DFT results

r2SCAN predicts that an O atom (bonded to 4 In; 3.58 Å from the defect) at interstitial H (charge -1; as a hydroxyl; nearest metals Zn at 2.4 Å, Zn at 2.4 Å, Zn at 2.5 Å, In at 2.5 Å and In at 3.1 Å) in amorphous In-Zn oxide (In:Zn = 5:1) (remark: such values missed their lab check; a learned potential made the glass; metals trap two of the electrons, and in HSE06 such forms are almost never as stable as charge +1; includes a lasting rearrangement of the glass) has a ¹⁷O NMR quadrupolar coupling parameter C_Q of -2.44 MHz and an EFG asymmetry parameter η of 0.79.

LAK on r2SCAN geometries gives an O atom (bonded to 1 In, 1 Ga and 2 Zn; 2.57 Å from the defect) at interstitial H (charge -1; as H on metal; nearest metals In at 1.8 Å, Ga at 2.2 Å, Zn at 2.6 Å, Zn at 2.7 Å and Ga at 2.9 Å) in amorphous phase of In-Ga-Zn-O with 5:1:6 cation stoichiometry (remark: such values missed their lab check; a learned potential made the glass; usually not the lowest form at this charge) a ¹⁷O NMR quadrupolar coupling parameter C_Q of -3.84 MHz.

LAK on r2SCAN geometries predicts that an O atom (bonded to 3 In; 3.40 Å from the defect) at an O vacancy (charge 0; the missing O was bonded to 4 In; nearest metals In at 1.7 Å, In at 2.0 Å, In at 2.5 Å, In at 2.9 Å and Zn at 3.7 Å) in amorphous phase of In-Ga-Zn-O with 10:1:1 cation stoichiometry (remark: such values missed their lab check; a learned potential made the glass) has a ¹⁷O NMR quadrupolar coupling parameter C_Q of 3.70 MHz.

HSE06 on r2SCAN geometries predicts that an O atom (bonded to 1 In and 2 Ga; 2.70 Å from the defect) at an O vacancy holding two H (charge +2; as one H on metal and a hydroxyl; the missing O was bonded to 2 In and 2 Ga; nearest metals Ga at 1.7 Å, In at 2.3 Å, In at 2.4 Å, Ga at 2.6 Å and In at 3.5 Å) in amorphous phase of In-Ga-Zn-O with 3:2:1 cation stoichiometry (remark: such values missed their lab check; a learned potential made the glass) has a ¹⁷O NMR quadrupolar coupling parameter C_Q of 4.39 MHz.

r2SCAN predicts that an O atom (bonded to 1 In, 2 Ga and 1 Zn; 2.40 Å from the defect) at an O vacancy holding one H (charge -1; as H on metal; the missing O was bonded to 2 Ga and 1 Zn; nearest metals Ga at 1.4 Å, Zn at 1.9 Å, Ga at 2.3 Å, Ga at 3.0 Å and Zn at 3.4 Å) in amorphous InGaZnO4 (remark: such values missed their lab check; a learned potential made the glass; it may ionize in a larger cell; metals trap two of the electrons, and in HSE06 such forms are almost never as stable as charge +1; the sign means little, as η is near 1) has a ¹⁷O NMR quadrupolar coupling parameter C_Q of 2.62 MHz and an EFG asymmetry parameter η of 0.96.

LAK on r2SCAN geometries gives an O atom (bonded to 3 Ga; 2.66 Å from the defect) at an O vacancy holding two H (charge 0; as two H on metals; the missing O was bonded to 3 Ga; nearest metals Ga at 2.1 Å, Ga at 2.3 Å, Ga at 2.9 Å, Zn at 3.0 Å and Ga at 3.2 Å) in amorphous phase of In-Ga-Zn-O with 1:4:1 cation stoichiometry (remark: such values missed their lab check; a learned potential made the glass; includes a lasting rearrangement of the glass) a ¹⁷O NMR quadrupolar coupling parameter C_Q of 5.37 MHz.

LAK on r2SCAN geometries gives an O atom (bonded to 1 Ga and 3 Zn at 1.84 to 2.24 Å) in amorphous Ga-Zn oxide (Ga:Zn = 1:1) (defect-free, quenched sample 4) (remark: such values missed their lab check; a learned potential made the glass; the sign means little, as η is near 1) a ¹⁷O NMR quadrupolar coupling parameter C_Q of 3.13 MHz.

HSE06 on r2SCAN geometries gives an O atom (bonded to 3 In and 1 Zn; 3.20 Å from the defect) at an O vacancy holding two H (charge 0; as two H on metals; the missing O was bonded to 2 In and 2 Zn; nearest metals Zn at 2.1 Å, In at 2.3 Å, In at 2.5 Å, In at 3.0 Å and Zn at 3.3 Å) in amorphous In-Zn-O with In:Zn = 2:1 (remark: such values missed their lab check; a learned potential made the glass; includes a lasting rearrangement of the glass) a ¹⁷O NMR quadrupolar coupling parameter C_Q of 2.93 MHz.

r2SCAN predicts that an O atom (bonded to 3 Ga; 3.00 Å from the defect) at an O vacancy (charge +2; the missing O was bonded to 3 Ga; nearest metals Ga at 2.1 Å, Ga at 2.6 Å, Ga at 2.7 Å, Ga at 2.9 Å and Ga at 3.8 Å) in amorphous Ga-Zn-O with Ga:Zn = 5:1 (remark: such values missed their lab check; a learned potential made the glass; includes a lasting rearrangement of the glass) has a ¹⁷O NMR quadrupolar coupling parameter C_Q of 4.31 MHz and an EFG asymmetry parameter η of 0.35.

LAK on r2SCAN geometries predicts that an O atom (bonded to 3 Ga; 3.48 Å from the defect) at interstitial H (charge +1; as a hydroxyl; nearest metals Ga at 2.4 Å, Ga at 2.4 Å, Ga at 2.5 Å, Ga at 2.5 Å and Ga at 2.6 Å) in Ga₂O₃ with an amorphous structure (remark: such values missed their lab check; a learned potential made the glass) has a ¹⁷O NMR quadrupolar coupling parameter C_Q of 6.49 MHz.

r2SCAN gives an O atom (bonded to 2 Ga and 1 Zn; 3.63 Å from the defect) at an O vacancy holding one H (charge -1; as H on metal; the missing O was bonded to 3 Ga; nearest metals Ga at 1.7 Å, Ga at 1.8 Å, Ga at 2.2 Å, Zn at 2.9 Å and Ga at 3.1 Å) in amorphous Ga-Zn-O with Ga:Zn = 2:1 (remark: such values missed their lab check; a learned potential made the glass; metals trap two of the electrons) a ¹⁷O NMR quadrupolar coupling parameter C_Q of 5.10 MHz and an EFG asymmetry parameter η of 0.23.

LAK on r2SCAN geometries predicts that an O atom (bonded to 2 In and 2 Ga; 3.44 Å from the defect) at an O vacancy holding one H (charge -1; as H on metal; the missing O was bonded to 3 In and 1 Ga; nearest metals In at 1.9 Å, Ga at 2.1 Å, In at 2.1 Å, In at 2.6 Å and In at 3.3 Å) in amorphous In-Ga-O with In:Ga = 2:1 (remark: such values missed their lab check; a learned potential made the glass; the structure isn't a minimum in HSE06; it may ionize in a larger cell; metals trap two of the electrons, and in HSE06 such forms are almost never as stable as charge +1) has a ¹⁷O NMR quadrupolar coupling parameter C_Q of 4.80 MHz.

r2SCAN with semicore states predicts that an O atom (bonded to 2 Ga and 2 Zn at 1.90 to 2.03 Å) in amorphous phase of In-Ga-Zn-O with 2:1:3 cation stoichiometry (undefected host, quenched structure no. 7) (remark: such values missed their lab check; a learned potential made the glass) has a ¹⁷O NMR quadrupolar coupling parameter C_Q of -1.10 MHz.

LAK on r2SCAN geometries gives an O atom (bonded to 1 In, 1 Ga and 1 Zn; 2.82 Å from the defect) at interstitial H (charge +1; as a hydroxyl; nearest metals Zn at 2.4 Å, Zn at 2.4 Å, In at 2.5 Å, In at 2.6 Å and Ga at 2.7 Å) in amorphous In-Ga-Zn oxide (In:Ga:Zn = 2:1:2) (remark: such values missed their lab check; a learned potential made the glass) a ¹⁷O NMR quadrupolar coupling parameter C_Q of 4.40 MHz.

r2SCAN with semicore states gives an O atom (bonded to 4 In at 2.07 to 2.36 Å) in amorphous In-Ga-O with In:Ga = 3:1 (undefected host, quenched structure no. 5) (remark: such values missed their lab check; a learned potential made the glass) a ¹⁷O NMR quadrupolar coupling parameter C_Q of 2.25 MHz.

r2SCAN predicts that an O atom (bonded to 1 In and 2 Ga; 3.70 Å from the defect) at interstitial H (charge +1; as a hydroxyl; nearest metals Ga at 2.4 Å, Ga at 2.5 Å, Ga at 2.6 Å, Ga at 3.0 Å and Ga at 3.4 Å) in amorphous In-Ga-O with In:Ga = 1:5 (remark: such values missed their lab check; a learned potential made the glass) has a ¹⁷O NMR quadrupolar coupling parameter C_Q of 4.15 MHz and an EFG asymmetry parameter η of 0.65.

HSE06 on r2SCAN geometries predicts that an O atom (neighbours Zn at 1.98 Å (which has 5 O), In at 2.14 Å (6 O), In at 2.22 Å (4 O), In at 2.35 Å (6 O); 3.53 Å from the defect) at an O vacancy (charge 0; the missing O was bonded to 1 In, 1 Ga and 1 Zn; nearest metals In at 1.8 Å, Ga at 2.0 Å, Zn at 2.2 Å, In at 3.3 Å and In at 3.5 Å) in amorphous phase of In-Ga-Zn-O with 2:3:1 cation stoichiometry (remark: such values missed their lab check; a learned potential made the glass; includes a lasting rearrangement of the glass) has a ¹⁷O NMR quadrupolar coupling parameter C_Q of -2.05 MHz and an EFG asymmetry parameter η of 0.16.

LAK on r2SCAN geometries gives an O atom (bonded to 1 Ga and 2 Zn; 3.08 Å from the defect) at an O vacancy holding one H (charge +1; as H on metal; the missing O was bonded to 1 Ga and 3 Zn; nearest metals Zn at 1.8 Å, Zn at 1.8 Å, Zn at 2.7 Å, Zn at 2.9 Å and Ga at 2.9 Å) in amorphous phase of In-Ga-Zn-O with 1:3:6 cation stoichiometry (remark: such values missed their lab check; a learned potential made the glass; includes a lasting rearrangement of the glass) a ¹⁷O NMR quadrupolar coupling parameter C_Q of 4.89 MHz.

LAK on r2SCAN geometries gives an O atom (neighbours Ga at 1.86 Å (which has 4 O), Ga at 1.87 Å (3 O), In at 2.27 Å (6 O); 2.2 Å from the defect) at an O vacancy (charge 0; the missing O was bonded to 1 In and 2 Ga; nearest metals Ga at 1.2 Å, In at 2.2 Å, Ga at 2.6 Å, Ga at 2.8 Å and Ga at 3.5 Å) in amorphous In-Ga oxide (In:Ga = 1:2) (remark: such values missed their lab check; a learned potential made the glass) a ¹⁷O NMR quadrupolar coupling parameter C_Q of 5.51 MHz and an EFG asymmetry parameter η of 0.38.

HSE06 on r2SCAN geometries predicts that an O atom (bonded to 2 In and 2 Ga; 2.85 Å from the defect) at an O vacancy (charge +2; the missing O was bonded to 3 In and 1 Ga; nearest metals In at 2.4 Å, In at 2.4 Å, Ga at 2.5 Å, In at 2.6 Å and Ga at 3.1 Å) in amorphous In-Ga-O with In:Ga = 1:1 (remark: such values missed their lab check; a learned potential made the glass; includes a lasting rearrangement of the glass) has a ¹⁷O NMR quadrupolar coupling parameter C_Q of 1.98 MHz.

HSE06 on r2SCAN geometries gives an O atom (of a hydroxyl; neighbours In at 2.12 Å (which has 5 O), In at 2.25 Å (6 O), In at 2.44 Å (6 O); H at 1.042 Å; 1.04 Å from the defect) at interstitial H (charge +1; as a hydroxyl; nearest metals In at 2.6 Å, In at 2.6 Å, In at 2.7 Å, In at 2.7 Å and In at 2.8 Å) in amorphous phase of In-Ga-Zn-O with 5:1:3 cation stoichiometry (remark: such values missed their lab check; a learned potential made the glass) a ¹⁷O NMR quadrupolar coupling parameter C_Q of 3.62 MHz and an EFG asymmetry parameter η of 0.35.

r2SCAN with semicore states predicts that an O atom (bonded to 1 Ga and 2 Zn at 1.85 to 1.94 Å) in amorphous Ga-Zn-O with Ga:Zn = 1:2 (undefected host, quenched structure no. 7) (remark: such values missed their lab check; a learned potential made the glass) has a ¹⁷O NMR quadrupolar coupling parameter C_Q of 5.27 MHz.